{"compound": "Be3Al9C3N7", "space_group": "R3m", "method": "DFT (r2SCAN)", "ε_elec from r2SCAN": 4.93}
{"compound": "LiSc3Se4", "space_group": "R-3m", "method": "DFT (r2SCAN)", "E_f [eV atom⁻¹]": -1.82}
{"compound": "Na3BiSe3", "space_group": "Pnma", "method": "r2SCAN+rVV10", "E_f [eV atom⁻¹]": -0.96}
{"compound": "orthorhombic Ti3Sn", "experiment": "Ti3Sn (P63/mmc): density 6 g/cm³", "method": "DFT (r2SCAN)", "density ρ [g/cm^3]": 6.04, "formation energy with respect to competing phases [meV atom⁻¹]": -43, "crystal binding energy relative to isolated atoms [eV atom⁻¹]": 4.67, "DOS at EF [per eV per atom]": 0.55}